First-principles data

Within DFT (r2SCAN), a (001)-oriented surface of TiZrAs in I4/mmm is found to have a barrier to splitting gaseous H2 in r2SCAN of 0.00 eV, a barrier to splitting adsorbed H2 in r2SCAN of 0.13 eV, a transition-state energy for splitting H2 in r2SCAN of -0.13 eV, an adsorption energy of whole H2 in r2SCAN of -0.26 eV and an energy of H2's fragments side by side in r2SCAN of -1.13 eV.
A (001)-oriented surface of CdNi4B4 in Pmmn was studied in DFT (r2SCAN) (remark: on (001), nearest to Cd), where its barrier to splitting gaseous H2 in r2SCAN equals 1.48 eV, its transition-state energy for splitting H2 in r2SCAN equals 1.48 eV and its energy of H2's fragments side by side in r2SCAN equals 0.36 eV.